Simulation summary

Formula & Space group & Case & Method & Remark & Result \\
\hline
m-HfO$_2$(001) on a-SiO$_2$ & - & O vacancy with added 2 H (charge +4; 0.1 Å into the amorphous SiO2 from the interface; nearest its centre are O at 1.6 Å, H at 1.9 Å and O at 2.1 Å) in a stack & PBEsol on HSE06 geometries & atoms' shifts narrowly missed their lab check; one small model of the interface; the passivant doesn't stay bonded at the defect & initial-state Si 2p BE with the defect minus that without it, for one atom 4.0 Å from the defect center 0.51 eV; initial-state Hf 4f BE with the defect minus that without it, for one atom 4.0 Å from the defect center 1.41 eV; initial-state O 1s BE with the defect minus that without it, for one atom 4.3 Å from the defect center 1.03 eV; initial-state Hf 4f BE with the defect minus that without it, for one atom 4.4 Å from the defect center 0.64 eV; initial-state ΔBE(O 1s) due to the defect (avg. of 2 atoms, 4.5 Å from defect center) 0.78 eV; initial-state O 1s BE with the defect minus that without it, for one atom 4.6 Å from the defect center 0.91 eV \\
InGaZnO4 & P2/m & W on In's site next to a vacancy of Zn, Ga and Zn ordered in rows, charge 0, spin 1/2, on the In site with 6 O at a mean 2.19 Å, about C1 symmetry, nucleus: O with 1 Ga at 1.92 Å, 2 In at 2.16 to 2.19 Å and 1 W at 2.60 Å, 2.6 Å from the atom with the most spin & PBEsol on HSE06 geometries & sensitive to the k-mesh; rough, as it's sensitive to the k-mesh & isotropic ¹⁷O HFCC -16.6 MHz; axial component of the ¹⁷O hyperfine tensor, (A∥ − A$_{iso}$)/2 -1.38 MHz \\
amorphous In-Ga-Zn oxide (In:Ga:Zn = 1:1:2) & - & O atom (bonded to 2 In and 2 Zn; 2.84 Å from the defect) at interstitial H (charge -1; as a hydroxyl; nearest metals Zn at 2.5 Å, Zn at 2.5 Å, Zn at 2.7 Å, Ga at 2.8 Å and In at 3.1 Å) & r²SCAN & such values missed their lab check; a learned potential made the glass; it may ionize in a larger cell; metals trap two of the electrons, and in HSE06 such forms are almost never as stable as charge +1; includes a lasting rearrangement of the glass; the sign means little, as η is near 1 & nuclear quadrupole coupling constant C_Q of ¹⁷O -1.68 MHz; η$_Q$ 0.93 \\
a-In-Zn-O (cation ratio In:Zn = 2:1) & - & H atom (of a hydroxyl; nearest O at 0.970 and 2.41 Å; its O has In at 2.21 Å (which has 6 O), In at 2.30 Å (5 O), In at 2.37 Å (6 O)) at interstitial H (charge +1; as a hydroxyl; nearest metals In at 2.6 Å, In at 2.6 Å, In at 2.9 Å, In at 3.4 Å and In at 3.5 Å) & LAK on r2SCAN geometries & such values missed their lab check, which had only other elements; a learned potential made the glass & ²H QCC (C_Q) 0.291 MHz; η$_Q$ 0.07 \\
amorphous HfO2 with 6.7 F per nm² & - & surface Hf atom (bonded to 6 O, and to O of the adsorbate; 3.9 Å below the adsorbate-free surface's top heavy atom) beside intact adsorbed HCOOH, coverage 0.84 per nm² & r2SCAN ΔSCF on r2SCAN+rVV10 geometries & its lab check passed, but had no case like this; one small patch, and a learned potential made the glass; the surface is metastable, as it has a lower form; its calibration, in a metal, may not carry over; at best metastable, as a reacted form is lower; a bond of the surface opens; less sure for a transition metal in a compound & E$_B$(Hf 4f7/2) (adsorbate-free surface E$_{vac}$ = 0, calibrated to one experimental line) 22.45 eV \\
As on Ga's site with added H near the interface of Al2O3 on As-terminated In0.5Ga0.5As(001) & - & in the In$_{0.5}$Ga$_{0.5}$As, 5.5 Å away from interface 1 with Al$_2$O$_3$, top (001) face, arsenic termination & HSE & one site in one model & spin-only total magnetic moment of the supercell, charge state 0 1 μB; Hirshfeld spin population of the most spin-polarized atom, As, charge state 0 0.27 μB \\
α-cristobalite SiO$_2$(101) slab bearing 4.9 single silanols (≡Si-OH) per square nanometer of surface & - & band of the O-H stretch of OH bonded to Si (one mode per cell) at the reacting site after the step Si-O-H* + HfCl4 → Si-O-HfCl3* + HCl (earlier: SiCl4 binds at O-H and loses Cl as HCl, then H2O replaces the grafted group's Cl with OH, releasing HCl (three times)), 1.6 nm² supercell & GGA-PBEsol & the product may have lower forms & d$_{avg}$ of the bonds involved in the stretching mode 0.969 Å \\
F-43m AlSb host with germanium incorporated at 1.56% of the antimony lattice positions (2.7×10²⁰ cm⁻³) & - & without spin-orbit coupling, r2SCAN+rVV10 cell size and shape kept as before doping, periodically spaced neutral dopants & TASK on r2SCAN geometries & not checked against measurements & ΔE$_{VBM}$ (doped minus undoped, host cores aligned) 0.052 eV; band-unfolding weight of the VBM state 97 %; fraction of the valence band edge state on germanium 2.7 %; CBM energy of the doped crystal relative to the pristine CBM, after alignment at the host cores 0.024 eV; spectral weight retained by the conduction band edge 100 %; Ge share of the CB edge 0.3 % \\
V$_2$N & P$\bar{3}$1m & Pt diffusing interstitially & r²SCAN & - & net atomic charge of Pt from Bader analysis, lowest-energy state -1.75 e; m_Pt, lowest-energy state 0 μB; ΔV$_{rel}$ (ground state) 20.9 Å3; nearest platinum-vanadium separation in the lowest-energy state 2.26 Å \\
Ni & Fm-3m & in shear on (111) along [1-10], other stresses relaxed & GGA-PBEsol & - & shear stress based on instantaneous area at a shear strain γ of 1.4% 1.18 GPa; shear stress based on instantaneous area at a shear strain γ of 3.5% 2.88 GPa; shear stress based on instantaneous area at a shear strain γ of 7% 5.23 GPa; shear stress based on instantaneous area at a shear strain γ of 10.5% 6.75 GPa; shear stress based on instantaneous area at a shear strain γ of 12.2% 7.13 GPa; shear stress based on instantaneous area at a shear strain γ of 14% 7.22 GPa \\
one Re atom on free-standing monolayer 1H-NbS2 with two S vacancies, one in each face and as close as they can be & - & at the transition state for passing through & rev-vdW-DF2 & - & atom-to-midplane distance of the sheet 0.52 Å; Re Bader charge -0.21 e; m$_{Hirshfeld}$(Re) 0.00 μB; net spin magnetization 0.0 μB; minimum Re–Nb separation 2.41 Å; minimum Re–S separation 2.42 Å \\
diffusion of B along the coincidence interface between Rh(111) and Ti-terminated TiN(111) & - & lattices matched 16:13 by surface cells, in-plane rotation 13.9°, TiN lattice strained to fit by -0.4% and -0.4% & r²SCAN & this method missed its lab check; an idealized interface & energy of the segregated solute minus that at its most stable site in bulk Rh -0.28 eV \\